According to r2SCAN+D3(BJ)-ATM, Al4 In1 P5 (I-4) has a hole effective mass (harmonic mean over directions) of 0.345 m_e.
According to r²SCAN, a (1 0 1)-oriented surface of Ge1 Hf2 (I4/mcm) (8.2 Å thick film) has a surface formation energy of 2.15 J/m².
At the r²SCAN level, a (11-20)-oriented surface of Be1 Cd1 Hg1 S3 (P3m1) (5.8 Å thick film) shows an EA of 4.01 eV.
According to r²SCAN, the V_Sc (q = 0) defect (8-fold site) in Ag2 Al1 Cu1 Sc4 (R-3m) (supercell of 32 atoms) has a D(E) averaged from about 0.4 eV below to about 0.4 eV above E_F of 0.747 states/eV per atom.